With TM, we obtain for Zn₂Cu₄Si₂SeS₇ in Pm (remark: doubtful: it includes the strain energy of another functional's geometry) a formation energy of -0.50 eV/atom.